Calculated properties

With HSE06 on r²SCAN geometries, we obtain for an O atom (bonded to 2 In and 2 Zn; 3.08 Å from the defect) at interstitial H (charge -1; as H on metal; nearest metals Zn at 1.6 Å, Zn at 1.7 Å, In at 2.8 Å, Zn at 2.8 Å and Zn at 3.3 Å) in indium zinc oxide (amorphous, 1 In per 2 Zn) (remark: such values missed their lab check; a learned potential made the glass; usually not the lowest form at this charge) a ¹⁷O quadrupolar coupling constant C_Q of 3.00 MHz.
With HSE06, we obtain for a Si atom (bonded to 4 O at 1.60 to 1.80 Å; 3.3 Å from the defect's centre; 1.6 Å into the amorphous SiO2 from the interface) at an O vacancy with added H (charge +3; 0.3 Å into the amorphous InGaZnO4 from the interface) in a stack of amorphous SiO2 on amorphous InGaZnO4 (model 2) (remark: one small model of the interface; includes a wider rearrangement of the stack; atoms move off their sites; the passivant doesn't stay bonded at the defect) a net charge on Si from ground-state IAO population analysis of 1.79 e.
With HSE06, we obtain for the Zn$_{Al}$-Zr$_{Al}$ associate in α-Al$_2$O$_3$ (R$\bar{3}$c) (energetically preferred configuration in each charge state) (remark: not checked against measurements) a relaxation volume at charge -1, Fermi level at the top of the valence band of 18.0 Å3 and a relaxation volume at charge -1, Fermi level at the bottom of the conduction band of 9.8 Å3.
Calculations on Fe-doped 2H-WSe$_2$ (P63/mmc) with 4.17% of W sites substituted (6.7×10²⁰ cm⁻³) (bulk layered crystal, neutral dopants (q = 0) in a periodic array, cell vectors fixed at the undoped r2SCAN+rVV10 lattice, site symmetry -6m2, no spin-orbit interaction) with TASK on r²SCAN+rVV10 geometries (remark: not checked against measurements; another form is close in energy, and other methods may prefer it) yield an energy shift of the bottom of the conduction band on doping, with the cores of the host atoms lined up of 0.047 eV, a spectral weight retained by the conduction band edge of 83 %, an iron character of the conduction band edge of 5.5 % and a minority-minus-majority spin splitting of the conduction band minimum (CBM) of -0.122 eV.
Calculations on an N atom (in H8NSi3; bonded to 3 Si) of reacted trisilylamine (split into H8NSi3 (on Cu and O) and H (on Cu)) on bare, unpassivated (111) Cu$_2$O (θ = 0.81 nm⁻²) with r²SCAN on r²SCAN+rVV10 geometries (remark: another termination may be more stable; the surface is metastable, as it has a lower form; other products may be lower) yield a N Bader charge (ground state) of -2.30 e, a N Bader charge (core-hole state, incl. hole charge) of -1.74 e and a Bader electrons gained by the adsorbate upon core-hole creation (overestimates the charge transfer) of 0.28.
With binary-encounter-Bethe (BEB) theory on G0W0 levels//ωB97X-D3(BJ), we obtain for gaseous Rh(allyl)3 (name: tris(allyl)rhodium) (remark: not checked against measurements) a peak electron-impact TICS of 33.0 Å² and an electron kinetic energy at the ionisation cross-section peak (E$_{peak}$) of 70 eV.
With DD-r²SCAN, we obtain for the Mg$_{B}$-Mg$_{B}$ associate in BN (F$\bar{4}$3m) (energetically preferred configuration in each charge state) (remark: the pair may not be bound; not checked against measurements) an ε(-1/-2) − E$_v$ of 2.24 eV, a ∂(ε(-1/-2) − E$_{VBM}$)/∂P of 4 meV/GPa and a pressure derivative of the (-1/-2) level depth below the conduction-band minimum of 0 meV/GPa.
With PBEsol, we obtain for the band of the O-H stretch of OH bonded to Si (3 modes per cell) at the reacting site after the step O-H* + SiMe3(NMe2) → O-SiMe3* + HNMe2 on Si(111), with one OH on each top Si atom (1.2 nm² cell) (remark: an idealized termination; the product may have lower forms) an intensity-weighted harmonic frequency ΣI_iω_i/ΣI_i of 3622 cm⁻¹.